orthorhombic KGaSnO4 [Pna21]; r²SCAN; D_calc: 4.14 g cm⁻³; decomposition energy (negative if stable): 127 meV per atom; E_coh: 4.46 eV atom⁻¹
GeSiHI [P3m1]; derived from G0W0@r²SCAN (with r²SCAN's spin-orbit coupling added); calculated distance of the quasiparticle gap (G₀W₀ with SOC) from 1.7 eV: 0.19 eV
trigonal Cs3V5O14 [P31m]; PBEsol; ΔEf: -2.38 eV atom⁻¹
chalcopyrite cadmium tin diphosphide [I-42d]; r²SCAN+rVV10; D_calc: 4.83 g cm⁻³; decomposition energy (negative if stable): -31 meV per atom; E_coh: 3.13 eV atom⁻¹ [experimental value: density 4.85 g/cm³ (chalcopyrite, 298 K, X-ray)]
triclinic Hg3Ta2O2F8 [P1], start: r²SCAN; GW (G0W0@r²SCAN); calculated band gap Eg: 3.07 eV
TlTi2(PO4)3 [R-3c]; r²SCAN+rVV10; magnetization M: 0.00 μ_B/atom
rhombohedral LiCrTeSe [R3m]; r²SCAN+rVV10; splitting between the top two valence bands at the VBM: 0.00 eV; minimum energy separation to the next conduction band for states near the CBM: 0.53 eV; minimum VB1–VB2 splitting over states near the VBM: 0.00 eV
orthorhombic La2NBr3 [Ibam]; DD-r²SCANH with spin-orbit coupling; calculated band gap Eg: 4.92 eV